1. chlorinated monoclinic HfO2(-111) surface with 2.3 terminal and 6.9 bridging Cl atoms per nm², reaction Cl* + Hf(MeCp)2Me(OMe) → OMe* + Hf(MeCp)2MeCl (Hf(MeCp)2Me(OMe) = methoxo(methyl)bis(methylcyclopentadienyl)hafnium), 10 Pa gas pressure, 1.31 nm² cell: transition-state theory on r²SCAN+rVV10 (remark: this method missed its lab check on sticking probabilities; includes the strain of a crowded layer; with estimated vibrations) common logarithm of the net per-site reaction rate in s⁻¹ at 150 °C, competition from other reactions ignored -19.6, common logarithm of the net per-site reaction rate in s⁻¹ at 250 °C, competition from other reactions ignored -16.6, common logarithm of the net per-site reaction rate in s⁻¹ at 350 °C, competition from other reactions ignored -14.6, common logarithm of the net per-site reaction rate in s⁻¹ at 450 °C, competition from other reactions ignored -13.2
2. amorphous SiO2 surface with 4.1 F atoms per nm², reaction F* + Hf(MeCp)2Me(OMe) → Me* + Hf(MeCp)2F(OMe) (Hf(MeCp)2Me(OMe) = methoxo(methyl)bis(methylcyclopentadienyl)hafnium), 10 Pa gas pressure, 1.45 nm² cell: transition-state theory on optB88-vdW//r²SCAN+rVV10 (remark: r2SCAN+rVV10 missed its lab check on sticking probabilities; a lower path may exist; one patch of a glass that a learned potential made; the adsorbed molecule has a nearly broken bond; the slab has a lower form; with estimated vibrations) log10[k(250 °C)/s⁻¹] for the adsorbed precursor state reacting 2.0